DFT results

We ran DFT-r2SCAN on monoclinic Cd₈Se₃Te₅ (space group Pm) (ordered Pm structure with 46% unlike-atom pairs) and found that its cell volume per atom is 32.8 Å³ per atom.

We ran HSEsol on orthorhombic Pb₂SnHfS₆ (space group Amm2) (remark: doubtful: the step to a band edge, which was taken from another method's bands, may not hold here) and found that its calculated electronic band gap is 0.00 eV.

When RuCo2Si6 (space group P-3m1) (-1.5% uniaxial strain along [0001]) is calculated with DFT-PBEsol, the cell volume per atom is 13.2 Å³ per atom.

We ran DFT-PBE on cubic Mo₄InSe₈ (space group F4̄3m) and found that its largest local spin magnetic moment μ_spin is 0.003 μB.

We ran MACE-MPA-0 (machine-learned potential) on La3Al2GaO9 (space group P-3m1) and found that its cell volume per atom is 11.4 Å³ per atom.

We ran PET-OMat-S (machine-learned potential) on tetragonal IrNiSi₄ (space group P4/mmm) and found that its lowest q = 0 optical phonon frequency ν_opt (minus sign if imaginary) is 122.4 cm^-1.

We ran HSE06@PBE on monoclinic CdSiSe₃ (space group Cm) (pressure: 1.5 GPa) and found that its calculated minimum direct band gap is 1.144 eV.

When orthorhombic tridymite (silicon dioxide) (space group C222₁) (under biaxial strain of +2.4% in the (001) plane, other dimensions fixed) is calculated with DFT-PBE, the strain energy is 2.919 meV/atom and the mean in-plane stress σ∥ (positive = tensile) is 1.543 GPa.